Calculated properties

crystal & system & method & remark & mean adsorption energy of H per atom, gas-phase ½ H$_2$ reference, negative if exothermic [eV] \\
\hline
layer of H adatoms on Rh(100) & 10.4 H atoms/nm² & RPBE on rescaled rev-vdW-DF2 geometries & the same calculation in rev-vdW-DF2 missed its lab check on pure metals & -0.35 \\
layer of atomically adsorbed H on the Al-terminated Al$_3$Ti(110) face & 10.0 H atoms/nm² & r²SCAN+rVV10 on rescaled rev-vdW-DF2 geometries & the same calculation in rev-vdW-DF2 missed its lab check on pure metals & -0.12 \\
layer of atomic H on the Mo/Si-terminated tetragonal MoSi2(110) surface & 9.3 H atoms/nm² & r²SCAN+rVV10 on rescaled rev-vdW-DF2 geometries & the same calculation in rev-vdW-DF2 missed its lab check on pure metals; metastable, as a structure with two adatoms bonded lies lower & -0.32 \\
a layer of atomic H on the Cu(100) surface & 10.2 H atoms/nm² & RPBE on rescaled rev-vdW-DF2 geometries & the same calculation in rev-vdW-DF2 missed its lab check on pure metals; metastable, as a structure with another adatom moved lies lower & 0.08 \\
layer of H adatoms on Mo(111) & 9.7 H atoms/nm² & BEEF-vdW on rescaled rev-vdW-DF2 geometries & the same calculation in rev-vdW-DF2 missed its lab check on pure metals & -0.42 \\